Compound  Symmetry  System  Theory  Remark  Hf-O bond length (most elongated bond of this type) under a tensile strain of 12.8% [angstrom]
HfO2  #14  baddeleyite lattice, a < b < c, β = 100°, 1D strain perpendicular to the (100) planes, laterally clamped  DFT (r2SCAN)  past the peak, where the crystal may have given way; past the first instability in r2SCAN  3.442